Simulation summary

- TaNb14Pt (Cmmm): r²SCAN Bader partial charge averaged over Ta sites -0.04 e, Bader partial charge averaged over Nb sites 0.14 e, Bader partial charge averaged over Pt sites -1.86 e
- Cu6GaSi (Pmm2): r²SCAN reflection dip wavelength λ_dip 520 nm, reflectivity at the dip 33 %
- AgCuInGaSe4 (I-4): r²SCAN+rVV10 C11 81.0 GPa, C12 55.4 GPa, C13 54.9 GPa, C33 76.1 GPa, C44 27.8 GPa, C66 29.7 GPa
- Na4FeSbO6 (C2): r²SCAN+U minimum Sb–O interatomic distance 2.01 Å, minimum Fe–O interatomic distance 2.06 Å, minimum Na–O interatomic distance 2.26 Å
- Sr2Ag5Al3 (Ibam): r²SCAN reflectance at 450 nm 63 %, reflectance at 550 nm 65 %, reflectance at 633 nm 67 %, reflectance at 650 nm 68 %
- LaSc2In2 (P4/mbm): r²SCAN minimum Sc–In interatomic distance 3.02 Å, closest La–La contact distance 3.22 Å
- Sb6O5F8 (P1): r²SCAN+rVV10 hole mass along the a-axis 0.59 m₀, effective mass of holes at 3° to the b-axis 5.1 m₀
- CsNaTiBr6 (P312): r²SCAN+rVV10 E_above_hull 83 meV per atom, energy of cohesion 3.32 eV per atom, ρ_calc 3.34 g cm⁻³
- Sr2MgNi4Sn3 (P-4m2): r²SCAN plasma frequency 3.96 eV, √⟨v_F²⟩ 4.32 ×10⁵ m/s, ρ_0λ product 14.5 ×10⁻¹⁶ Ω m², ħω_p,min 3.25 eV, maximum plasma energy ħω_p 4.28 eV, ρ × λ (best axis) 12.0 ×10⁻¹⁶ Ω m²
- Y12Ge5S28 (P1): r²SCAN shifted to the HSE06 gap calculated offset of the absorption onset above the band gap 0.18 eV, direct absorption edge (α = 10 μm⁻¹) 3.71 eV, linear absorption coefficient (direct transitions, 589 nm) 0.75 per μm, η_max of an ideal 0.5 μm thick solar cell (direct transitions only) 17.2 %
- Ti8Al4CO3 (P-3m1): r²SCAN mean Bader basin volume V_Bader of Ti 10.9 Å^3, mean Bader basin volume V_Bader of Al 20.0 Å^3, mean Bader basin volume V_Bader of C 12.0 Å^3, mean Bader basin volume V_Bader of O 10.3 Å^3
- SrAgSi (I-4m2): r²SCAN atomic volume 25.1 A^3/atom
- BaCo(CO3)2 (P-1): r²SCAN+U elastic shear modulus 28.1 GPa, Young's modulus 75.3 GPa, Poisson ratio (ν) 0.34, ρ_calc 4.22 g cm⁻³, bulk modulus of elasticity 69.1 GPa, universal anisotropy 3.2
- Fr3Sn2Br9 (P-3m1): r²SCAN+rVV10 minimum Sn–Br interatomic distance 2.65 Å, minimum Fr–Br interatomic distance 3.87 Å
- Heusler Pd2HfSn: r²SCAN heat of formation -0.71 eV per atom
- K2PaPuO6 (P4/mmm): r²SCAN+U minimum Pu–O interatomic distance 2.12 Å, minimum Pa–O interatomic distance 2.16 Å, minimum K–O interatomic distance 2.99 Å